Fe11Co2Pt2Ni [Pmm2], neutral Co vacancy (site 1 of 2), 32-atom cell; DFT-PBEsol; density of states within about 0.4 eV of the Fermi level 0.906 states/eV per atom; spin polarisation near the Fermi level -51.52 %; net spin moment of the cell 67.88 μB; largest spin moment on one atom 2.871 μB
Ge2IrPd3Si2 [Pm]; optB88-vdW (remark: doubtful: it includes the strain energy of another functional's geometry); formation energy -0.44 eV per atom
Ga3In3SSe5 [Cm], 2D form, 2 ML; mBEEF (remark: doubtful); electron affinity 4.34 eV
PtTe4Y5 [Fmmm]; optB88-vdW; density of states within about 0.4 eV of the Fermi level 0.605 states/eV per atom
Ir4NbSn7 [Fd-3m], far configuration; DFT-r2SCAN (remark: doubtful); density of states within about 0.4 eV of the Fermi level 0.378 states/eV per atom; interaction energy of the pair (negative for attraction) 0.513 eV
Zr2TiNi [P4mm]; HSEsol; calculated band gap 0.00 eV
GaGeMn [P4/nmm], chromium replacing manganese, 1 out of 8; DFT-PBEsol; lattice constant a 3.882 Å; lattice constant c 5.782 Å; mean distance from the doped site to its 12 nearest neighbours 2.624 Å; change in volume per atom 0.777 %
ZrNb2WS8 [Pmm2]; PBEsol+DMFT; largest lasting moment of a d shell in the paramagnet 0.347 μB; largest instantaneous moment of a d shell 1.692 μB; mass enhancement of the quasiparticles 1.148
CuSr2 [Pnma], (010) face, film thickness 6.4 Å; DFT-PBEsol (remark: doubtful); density of states within about 0.2 eV of the Fermi level 0.796 states/eV per atom
BGa2N2P [Imm2], (100) face, film thickness 4.8 Å; HISS; electron affinity 4.12 eV
4H-Ag [P63/mmc], calcium at a substitutional site (site 2 of 2), 1 out of 36; DFT-HSE06 (remark: doubtful); density of states within about 0.4 eV of the Fermi level 0.224 states/eV per atom
hexagonal perovskite Ba5O15Ta4, cadmium replacing tantalum (3-fold site), 1 out of 4; DFT-HSE06; calculated gap between filled and empty levels 2.088 eV; net spin moment of the cell 3 μB; largest spin moment on one atom 0.852 μB
BGa3N3P [P3m1], neutral boron antisite on the phosphorus site, 32-atom host supercell, chemical potentials taken from the elemental phases; DFT-r2SCAN (remark: doubtful); formation energy 3.14 eV
In3Ir2Mg3Pt [P-62m]; DFT-PBEsol; elastic constant C33 142.2 GPa; elastic constant C44 46.98 GPa; Poisson's ratio (Hill average) 0.326; longitudinal speed of sound in a polycrystal 4.138 km/s; transverse speed of sound in a polycrystal 2.102 km/s; elastic Debye temperature 270.5 K
CsKMgCdSb2 [Pmm2]; DSH; calculated band gap 1.14 eV
NiAs-type CuSn, palladium replacing tin, dopant: Pd, 25%; r²SCAN-L; density of states within about 0.4 eV of the Fermi level 0.444 states/eV per atom
Sr2TeBr2 [P-3m1], neutral Br vacancy, 30-atom cell, from the pure elements; DFT (LDA) (remark: doubtful: it includes the strain energy of another functional's geometry); formation energy 4.41 eV
D022 Al3Ta, sodium replacing tantalum, 1 out of 9; r²SCAN-L; density of states within about 0.4 eV of the Fermi level 0.211 states/eV per atom
H2CoO2 [P-3m1]; rev-vdW-DF2; density of states within about 0.2 eV of the Fermi level 0.918 states/eV per atom; spin polarisation near the Fermi level -99.88 %; largest spin moment on one atom 2.612 μB
Co2NbTa [P21/m], (010) face, film thickness 7.8 Å; DFT (LDA); work function 4.67 eV
Cl6In2KLa [R3]; DFT-PBEsol; lattice constant a 7.784 Å; lattice constant c 19.34 Å
VSn2TaSe8 [P2/m], Sb substituting for Se (next to 1 Sn and 2 Ta), 1 in 16; r²SCAN+D3(BJ) (remark: doubtful: the cells may be in different spin or electronic states, so their differences needn't come from the stated change); spin polarisation near the Fermi level 35.67 %; net spin moment of the cell 2.276 μB
Fe2Ir [Cmcm], (001) face, film thickness 10.1 Å; DFT-r2SCAN (remark: not the ground state); calculated band gap 0.00 eV
NiRh4 [I4/mmm], neutral carbon in an interstitial position, supercell of 25 atoms; DFT-r2SCAN; largest shift of a host atom 0.179 Å